First-principles data

* HZO (space group Pc, no. 7), Ta_Hf, net spin 1 μB at charge -2 and 0 μB at charge -3: HSE06 (remark: one charge is never the lowest (negative U); such energies were too low in their lab check) Franck-Condon photoionization energy for electron release from charge -3 1.68 eV
* Zn_Si point defect close to the interface of amorphous SiO2 on amorphous InGaZnO4, 2.1 Å into the amorphous SiO2 from interface 2, at a site bonded to 4 O: TASK (remark: one site in one model; includes a wider rearrangement of the stack; involves a charge at which the stack's own anions bond to each other; not converged with the cell's size; the same calculation in HSE06 missed its lab check) 0/-2 trap level above the valence band edge of amorphous InGaZnO4 0.54 eV